Calculated properties

Na₂NiFeF₇ weberite | PBEsol+DMFT (remark: not the ground state) | largest persistent d-electron local moment in the paramagnet 4.835 Bohr magnetons | highest instantaneous on-site magnetic moment of the d electrons 4.851 Bohr magnetons
(101̄0)-oriented Pd₂NiSb₆ surface in P3̄1m, trigonal, thickness t = 22.9 Å | hybrid DFT (HSE06) | work function φ 4.71 eV
FeCo₄Al₃ in P4/mmm, tetragonal | rev-vdW-DF2 | average DOS within approximately ±0.4 eV of the Fermi level 0.539 states/eV per atom | degree of spin polarisation around EF -12.38 % | maximum local spin moment 2.744 Bohr magnetons
Ag3In in Pmmn, (001) surface, 5.1 Å film | DFT (r2SCAN) | average DOS within approximately ±0.2 eV of the Fermi level 0.343 states/eV per atom
NpB₂ in P6/mmm, hexagonal, neutral H in an interstitial position (Hᵢ), 24-atom host supercell | DFT (PBEsol) | average DOS within approximately ±0.4 eV of the Fermi level 1.027 states/eV per atom | degree of spin polarisation around EF 10.66 % | total spin magnetic moment of the cell 1.899 Bohr magnetons | maximum local spin moment 1.853 Bohr magnetons
Pd₁₂AgSn₃ in P4/mmm, tetragonal, neutral B in an interstitial position (Bᵢ), 32-atom host supercell | DFT (PBEsol) (remark: doubtful) | average DOS within approximately ±0.4 eV of the Fermi level 0.554 states/eV per atom
MnFe2Co4Pd2 in P3m1, Ni substituting for Pd (site 2 of 2), 12.5% Ni | DFT (r2SCAN) | average DOS within approximately ±0.4 eV of the Fermi level 0.751 states/eV per atom | degree of spin polarisation around EF -59.71 % | total spin magnetic moment of the cell 70.25 Bohr magnetons | maximum local spin moment 3.525 Bohr magnetons
NaBC in P63/mmc, Sr substituting for Na, 12.5% Sr | DFT (LDA) (remark: doubtful) | total spin magnetic moment of the cell 0.333 Bohr magnetons | maximum local spin moment 0.022 Bohr magnetons